Computed values

PdFe(10-10) slab (R-3m), 4.6 Å thick | PBEsol | net magnetic moment: 1.67 μB/atom
Ga$_{2}$Al$_{2}$CO$_{4}$ (Cc) | PBEsol | mean electron effective mass: 0.34 m_e